{"formula": "Y5ScNi2Zn4", "sg": "C2/m", "xc": "DFT-HSE06", "near-Fermi-level density of states (DOS, window half-width ≈ 0.4 eV) [states/eV per atom]": 0.525}
{"formula": "CoMoTi2", "sg": "Fm-3m", "case": "hafnium dopant on a titanium site, 1 in every 16 substituted", "xc": "DFT (LDA)", "near-Fermi-level density of states (DOS, window half-width ≈ 0.4 eV) [states/eV per atom]": 0.948}
{"formula": "Ni5Ir2Mn2", "sg": "C2/m", "xc": "DFT (LDA)", "near-Fermi-level density of states (DOS, window half-width ≈ 0.4 eV) [states/eV per atom]": 1.445, "spin polarization P close to the Fermi level [%]": 19.89, "maximum site-projected spin moment [μ_B]": 2.696}
{"formula": "Ga2Ru2LaB", "sg": "P4/mmm", "xc": "DFT-PBEsol", "near-Fermi-level density of states (DOS, window half-width ≈ 0.4 eV) [states/eV per atom]": 0.352}
{"formula": "Ir4YCa", "sg": "F-43m", "case": "lutetium dopant on an yttrium site, 1 in every 4 substituted", "xc": "vdW-DF-cx", "near-Fermi-level density of states (DOS, window half-width ≈ 0.4 eV) [states/eV per atom]": 0.791}
{"formula": "LiBa3Ru2O9", "sg": "P-3m1", "case": "neutral Ba vacancy (site 1 of 2), 30-atom cell", "xc": "DFT-PBEsol", "near-Fermi-level density of states (DOS, window half-width ≈ 0.4 eV) [states/eV per atom]": 0.558}
{"formula": "Co3VSi5", "sg": "I-4m2", "case": "nickel dopant on a cobalt site (next to 8 Si), 1 in every 12 substituted", "xc": "r²SCAN+rVV10", "near-Fermi-level density of states (DOS, window half-width ≈ 0.4 eV) [states/eV per atom]": 0.310}
{"formula": "ScLa2Ge2", "sg": "P4/mbm", "xc": "DFT-r2SCAN", "near-Fermi-level density of states (DOS, window half-width ≈ 0.4 eV) [states/eV per atom]": 0.749}
{"formula": "L12 zirconium trialuminide", "sg": "Pm-3m", "case": "neutral zirconium vacancy defect, 32 atoms per supercell", "xc": "HSEsol", "near-Fermi-level density of states (DOS, window half-width ≈ 0.4 eV) [states/eV per atom]": 0.281}
{"formula": "In3Au4Sb", "sg": "Pmm2", "xc": "MS0", "near-Fermi-level density of states (DOS, window half-width ≈ 0.4 eV) [states/eV per atom]": 0.320}
{"formula": "ZnTa", "sg": "P4/nmm", "xc": "DFT-r2SCAN", "near-Fermi-level density of states (DOS, window half-width ≈ 0.4 eV) [states/eV per atom]": 0.751}
{"formula": "ZrHf6C3N4", "sg": "C2/m", "case": "neutral carbon vacancy defect (site 1 of 2), 42 atoms per supercell", "xc": "DFT-PBEsol", "near-Fermi-level density of states (DOS, window half-width ≈ 0.4 eV) [states/eV per atom]": 0.229}
{"formula": "NiMgCaGe2", "sg": "I-4m2", "case": "strontium dopant on a calcium site, 1 in every 5 substituted", "xc": "DFT-PBEsol", "near-Fermi-level density of states (DOS, window half-width ≈ 0.4 eV) [states/eV per atom]": 0.495}
{"formula": "Ni4Co3Ir", "sg": "C2/m", "case": "neutral antisite cobalt on the iridium sublattice, 32 atoms per supercell", "xc": "LDA (VWN)", "near-Fermi-level density of states (DOS, window half-width ≈ 0.4 eV) [states/eV per atom]": 1.299, "spin polarization P close to the Fermi level [%]": -49.63, "total magnetic moment per cell [μ_B]": 32.13, "maximum site-projected spin moment [μ_B]": 1.694}
{"formula": "InZnCu14", "sg": "P4/mmm", "case": "neutral hydrogen interstitial defect, 32 atoms per supercell", "xc": "r²SCAN+SOC", "near-Fermi-level density of states (DOS, window half-width ≈ 0.4 eV) [states/eV per atom]": 0.274}
{"formula": "Pt3RhCa2Si4", "sg": "P-4m2", "xc": "HSEsol", "near-Fermi-level density of states (DOS, window half-width ≈ 0.4 eV) [states/eV per atom]": 0.291}
{"formula": "VRh2Ga", "sg": "P4/mmm", "case": "neutral Ga-on-Rh antisite, 32-atom cell", "xc": "DFT-r2SCAN", "near-Fermi-level density of states (DOS, window half-width ≈ 0.4 eV) [states/eV per atom]": 0.597}
{"formula": "Ba8ZnGa2", "sg": "P-1", "xc": "N12", "near-Fermi-level density of states (DOS, window half-width ≈ 0.4 eV) [states/eV per atom]": 1.098}
{"formula": "AuAg4Pd5Mg2", "sg": "Cm", "xc": "DFT-PBEsol", "near-Fermi-level density of states (DOS, window half-width ≈ 0.4 eV) [states/eV per atom]": 0.354, "mixing enthalpy with respect to C2/m Mg2Pd5Au5 and C2/m Mg2Pd5Ag5 [meV atom⁻¹]": -4.668}
{"formula": "CrScO4", "sg": "I41/amd", "case": "tungsten dopant on a chromium site, 1 in every 6 substituted", "xc": "N12", "near-Fermi-level density of states (DOS, window half-width ≈ 0.4 eV) [states/eV per atom]": 0.327, "spin polarization P close to the Fermi level [%]": 93.64, "total magnetic moment per cell [μ_B]": 6, "maximum site-projected spin moment [μ_B]": 1.209}
{"formula": "GaInSc6", "sg": "P4/mmm", "xc": "MS1", "near-Fermi-level density of states (DOS, window half-width ≈ 0.4 eV) [states/eV per atom]": 1.344}
{"formula": "Y6In2C", "sg": "Fm-3m", "case": "P substituting for C, 1 in 4", "xc": "DFT-PBEsol", "near-Fermi-level density of states (DOS, window half-width ≈ 0.4 eV) [states/eV per atom]": 0.680}
{"formula": "Al8Mo3", "sg": "C2/m", "case": "lead dopant on an aluminum site (site 4 of 4), 1 in every 24 substituted", "xc": "SOGGA11", "near-Fermi-level density of states (DOS, window half-width ≈ 0.4 eV) [states/eV per atom]": 0.202}
{"formula": "AlWMoNb3", "sg": "Cm", "xc": "DFT-r2SCAN", "near-Fermi-level density of states (DOS, window half-width ≈ 0.4 eV) [states/eV per atom]": 0.791, "mixing enthalpy with respect to C2/m Mo4WAl and C2/m Nb4WAl [meV atom⁻¹]": 2.733}
{"formula": "ZnMo3", "sg": "Pm-3n", "case": "neutral oxygen interstitial defect, 32 atoms per supercell", "xc": "DFT-r2SCAN", "near-Fermi-level density of states (DOS, window half-width ≈ 0.4 eV) [states/eV per atom]": 0.614}
{"formula": "ZrSc6Se8", "sg": "I4/mmm", "case": "tellurium dopant on a selenium site (6-fold site), 1 in every 16 substituted", "xc": "DFT (LDA)", "near-Fermi-level density of states (DOS, window half-width ≈ 0.4 eV) [states/eV per atom]": 0.522}
{"formula": "Zn23MgY2", "sg": "Cm", "xc": "r²SCAN+rVV10", "near-Fermi-level density of states (DOS, window half-width ≈ 0.4 eV) [states/eV per atom]": 0.208}
{"formula": "Hf2ZrS4Te2", "sg": "P3m1", "case": "neutral Hf-on-Zr antisite, 36-atom cell", "xc": "HISS", "near-Fermi-level density of states (DOS, window half-width ≈ 0.4 eV) [states/eV per atom]": 0.107}
{"formula": "Rh2Ir3", "sg": "I4/mmm", "xc": "WC", "near-Fermi-level density of states (DOS, window half-width ≈ 0.4 eV) [states/eV per atom]": 1.122}
{"formula": "Mg2La3Au3Sn", "sg": "Amm2", "xc": "BEEF-vdW", "near-Fermi-level density of states (DOS, window half-width ≈ 0.4 eV) [states/eV per atom]": 0.684}
{"formula": "Zr4Co7Ge6", "sg": "Im-3m", "case": "Ni substituting for Ge, 1 in 12", "xc": "DFT-PBEsol", "near-Fermi-level density of states (DOS, window half-width ≈ 0.4 eV) [states/eV per atom]": 0.566}
{"formula": "PtRh9Ir2", "sg": "P4/mmm", "xc": "HSEsol", "near-Fermi-level density of states (DOS, window half-width ≈ 0.4 eV) [states/eV per atom]": 0.917}